DFT results

## amorphous SiO2 with 4.1 OH per nm², MoCl5 adsorbed on a full inhibitor layer of ethanol (bound by EtOH + OH* → C2H5O* + H2O; 3.4 per nm²), less one molecule per cell,, 1.45 nm² cell, gas at 10 Pa
transition-state theory on r²SCAN+rVV10 results
remark: not checked against measurements; one patch of a glass that a learned potential made; the slab has a lower form; with estimated vibrations
common logarithm of the fraction of sites occupied by the intact molecule at equilibrium at 400 °C, disregarding reactions: -5.9